BaPd2Cd (Pmmn) / AM05 / density of states within about 0.2 eV of the Fermi energy 0.403 states/eV per atom
Ti4AuAsC2 (P-6m2), on the lattice of Ti4AuAsN2 / vdW-DF-cx / density of states within about 0.2 eV of the Fermi energy 0.711 states/eV per atom
MgCdSn2O4 (Cmmm), fixed MgCdZn2O4 cell / vdW-DF-cx / density of states within about 0.2 eV of the Fermi energy 0.261 states/eV per atom
MgPd5Al4 (P4/mmm), ε_biax = -3% in the (100) plane / rev-vdW-DF2 / density of states within about 0.2 eV of the Fermi energy 0.343 states/eV per atom
Ga3Al2N4Sb (Cm), ε_biax = +3% in the (001) plane / SG4 / density of states within about 0.2 eV of the Fermi energy 0.189 states/eV per atom
Nb3Cr3Ge2 (R32) / GGA-PBEsol / density of states within about 0.2 eV of the Fermi energy 0.520 states/eV per atom
Nb3Se2 (I4/mmm), +3% biaxial strain in the (001) plane / rev-vdW-DF2 / density of states within about 0.2 eV of the Fermi energy 0.506 states/eV per atom / ΔE vs. the undeformed cell 35.10 meV/atom / direction-averaged in-plane stress σ_ip (positive for tension) 9.334 GPa
MnPtFe6 (P-6m2) / TM / density of states within about 0.2 eV of the Fermi energy 1.116 states/eV per atom / spin polarization around the Fermi energy -70.20 % / maximum local spin moment 3.420 μB
manganese aluminum (Pm-3m), ε_biax = +2.4% in the (001) plane / HSE / density of states within about 0.2 eV of the Fermi energy 0.297 states/eV per atom / spin polarization around the Fermi energy -49.85 % / maximum local spin moment 3.891 μB; vs measured: unstrained MnAl (τ, P4/mmm): ordered moment 1.94 μB (for Mn)
VCo5Al2 (R-3m) / GGA-PBEsol (remark: doubtful) / density of states within about 0.2 eV of the Fermi energy 0.901 states/eV per atom / spin polarization around the Fermi energy -32.77 %
CaZn (Cmcm), +2.4% shear strain between [100] and [010] / GGA-PBEsol / density of states within about 0.2 eV of the Fermi energy 0.813 states/eV per atom / ΔE vs. the undeformed cell 0.840 meV/atom / shearing stress 0.434 GPa
Y2Pt3Pd3 (Pmmm) / WC / density of states within about 0.2 eV of the Fermi energy 0.721 states/eV per atom